NbO4V (space group No. 65) (no spin) was studied in PBE+U (remark: doubtful: it includes the strain energy of another functional's geometry), where its ΔE with respect to the FM-initialized state equals 981.5 meV per V atom.
Within vdW-DF-cx, S4SbV (space group No. 187) (no spin) (remark: doubtful: it includes the strain energy of another functional's geometry) is found to have a ΔE with respect to the FM-initialized state of 28.04 meV per V atom.
Within SCAN, tetragonal perovskite O3PbV (spins alternating (100) planes) (remark: doubtful: it includes the strain energy of another functional's geometry) is found to have a ΔE with respect to the FM-initialized state of -10.74 meV per V atom.